Crystal & Symmetry & Method & t$_{max}$ (frontier d bands) [eV] & Frontier d-level spread [eV] & Frontier d bandwidth W$_d$ [eV] & Electronic dimensionality from the connectivity of the dominant hopping integrals \\
\hline
VP$_2$O$_7$ & Fdd2 & PBEsol & 0.034 & 0.00 & 0.36 & 3 \\